DFT results

An iron interstitial complexed with a hydrogen interstitial (Fe<sub>i</sub>–H<sub>i</sub>) in diamond cubic Si (Fd-3m) (charge +2, spin 3/2, about Cs symmetry, nucleus: Fe with 10 Si at 2.42 to 2.81 Å, part of the defect and with the most spin) was studied in PBEsol on HSE06 geometries, where its ∫(ρ↑ − ρ↓) dV over the atom's Voronoi cell equals 1.998 electrons.